Within RPBE, N on Ge's site next to Sn on Ge's site in diamond-cubic Ge (space group Fd-3m) (at the measured lattice, charge 0, C3v symmetry) is found to have a mean N–Ge distance over 3 neighbors of the defect N atom in a 64-site cell with one k-point of 2.106 Å.

the surface step Cu(CH₃N(CH₂)CH₂CH(CH₃)O)_ads → Cu_ads + CH₃N(CH₂)CH₂CH(CH₃)O_ads on Al/Cu-terminated θ-CuAl₂(101) was studied in rev-vdW-DF2 (remark: this method puts whole depositions too far uphill; the surface itself rearranges), where its reaction energy at infinite separation of the adsorbed species equals 0.08 eV.

Within HSE06 hybrid DFT, copper at the silicon position in beta-silicon carbide (total magnetic moment 2 μB for q = -1 and 1 μB for q = -2) (remark: the spin is unsure; such values missed their lab check) is found to have a photoluminescence linewidth at 0 K for recombination of a valence-band hole with the defect in charge state -2 of 0.31 eV.

A defect pair of zirconium at the aluminum position and hafnium at the aluminum position in wurtzite aluminum nitride (charge +1, spin 1/2, about C1 symmetry, nucleus: Zr with 4 N at 2.04 to 2.10 Å, part of the defect and with the most spin) was studied in r2SCAN on HSE06 geometries (remark: hardly checked against measurements for such a metal; much of the isotropic part may be the PAW potential's error; the isotropic part is numerically unsure by about 3 MHz; the orbital term is left out, and may be large; the isotropic part lacks core polarization; in a test radical the isotropic part was over 25% off the all-electron value), where its a_iso(⁹¹Zr) equals -35.3 MHz.